* InGaZnO4 in a low-density amorphous state at 5.53 g/cm³, O atom (bonded to 2 In, 1 Ga and 1 Zn; 3.41 Å from the defect) at an O vacancy (charge 0; the missing O was bonded to 3 In and 1 Ga; nearest metals In at 1.7 Å, Ga at 1.8 Å, In at 2.4 Å, In at 2.6 Å and Zn at 3.3 Å): DFT-r2SCAN (remark: not checked against measurements; a learned potential made the glass; with the core hole its sign may differ) O 1s binding energy shift without final-state effects, relative to the O average in the defect-free film 0.26 eV, defect-induced initial-state shift in the O 1s binding energy of the same atom -0.07 eV
* MeSO3H adsorbed on α-cristobalite SiO2(101) with 4.9 single silanols per nm², adsorbed without dissociation, 0.61/nm²: r²SCAN+rVV10 net atoms-in-molecules (Bader) charge on the adsorbate -0.01 e, adsorbate-induced shift of the vacuum level 0.43 eV